Calculated properties

SrCdZn2Si2 [P-3m1] by DFT-PBEsol → in-plane ρ0 × λ (⊥ c) 28.29 10⁻¹⁶ Ω m², out-of-plane (c-axis) ρλ product 41.13 10⁻¹⁶ Ω m², isotropic Poisson ratio (VRH) 0.387, longitudinal acoustic velocity (polycrystalline average) 3.879 km s⁻¹, polycrystalline transverse sound velocity 1.667 km s⁻¹, θD from the mean sound velocity 207.4 K